First-principles data

Task: estimate the r2SCAN+rVV10 result for a surface Al atom (bonded to 4 O, and to N of the adsorbate; 1.7 Å below the adsorbate-free surface's top heavy atom) beside intact adsorbed SiMe2(NMe2)2 on a-Al₂O₃ with OH coverage of 7.2 nm⁻² (coverage 0.90 per nm²) (remark: one small patch, and a learned potential made the glass; the surface is metastable, as it has a lower form).
Answer: shortest bond length Al-O 1.82 Å, longest bond length Al-O 1.98 Å and bond length Al-N (to the adsorbate) 2.14 Å